| formula | space group | system | functional | remark | calculated bandgap [eV] | expt. |
|---|---|---|---|---|---|---|
| Co2 Ni4 Pt1(010) surface | No. 44 | 7.0 Å thick film | AM05 | - | 0.00 | - |
| Po2 Rb3 Se2 Ta1(110) surface | No. 42 | 12.7 Å thick film | PBEsol | - | 1.56 | - |
| Sb5Se8 | F-43m | (001) surface, 17.5 Å film | TM | - | 0.00 | - |
| RbO4I | I41/a | (001) surface, 12.9 Å film | HSE06 | doubtful: two programs disagree under PBEsol | 4.79 | - |
| Ag1 Al2 Cu4 Ni1 | No. 160 | - | r2SCAN | - | 0.00 | - |
| Mg1 Te1 | No. 166 | 2D sheet, thickness 1 layer | evGW0@r2SCAN | - | 5.24 | bulk Mg1 Te1 (phase not stated): band gap 3.49 eV |
| Mg1 O4 Os1 | - | thin film exposing the (010) face, ~13 Å thick ({110} of the parent tetragonal lattice), outermost O replaced by Se | TASK | - | 0.00 | - |
| Ta2MnFe | P4/mmm | - | HSE06 | - | 0.00 | - |
| Ag9 Cu1 | No. 83 | - | r2SCAN+SOC | - | 0.00 | - |
| La2RhSe | R-3m | - | r2SCAN | - | 0.00 | - |
| VIr2Zn | P4/mmm | (110) surface, 3.9 Å film | HSE06 | - | 0.00 | - |
| Mg2Pt2ZnIn | P-4m2 | - | HISS | - | 0.00 | - |
| Rb3TcO4 | I-42m | - | TPSSh | - | 1.82 | - |
| B2 N1 P1(110) surface | No. 26 | 10.0 Å thick film | HSE12 | - | 2.13 | - |
| Pb1 S5 Sn4(100) surface | No. 79 | 18.3 Å thick film | HSE06 | doubtful: the cells may differ in a second way, such as a distortion that only some of them made, so their differences needn't come from the stated change | 1.48 | - |
| CdZnS2 | I-42d | (110) surface, 6.0 Å film | r2SCAN | - | 2.48 | - |